crystal, system, theory, remark, isotropic ⁷³Ge hyperfine coupling a [MHz], axial ⁷³Ge hyperfine coupling b (A∥ = a + 2b) [MHz]
germanium-I, "C–vacancy pair (V_Ge–C_Ge), at the measured lattice, charge -2, spin 1, about Cs symmetry, nucleus: Ge with 4 Ge at 2.46 to 2.49 Å, 7.11 Å from the atom with the most spin, mean of 2 alike", DFT-HSE06, the isotropic part lacks core polarization, -5.09, -1.11